Crystal & System & Functional & Remark & ⟨Δa/a⟩ expected on full cell relaxation [%] & Lattice strain Δa/a0 normalised by the number of dopant atoms per unit volume [Å3] & Calculated lattice-strain component of ΔEg upon doping [eV] \\
\hline
zinc-blende SiC (3C, F-43m) with 6.25% Cd substitution on the Si sublattice (3.0×10²¹ dopants/cm³) & periodic array of neutral dopants, at the undoped r2SCAN lattice & DFT-r2SCAN & not checked against measurements & 1.042 & 3.45 & 0.020 \\
zinc-blende SiC (3C, F-43m) with 3.12% Ti substitution on the Si sublattice (1.5×10²¹ dopants/cm³) & periodic array of neutral dopants, at the undoped r2SCAN lattice & DFT-r2SCAN & not checked against measurements & 0.275 & 1.82 & 0.005 \\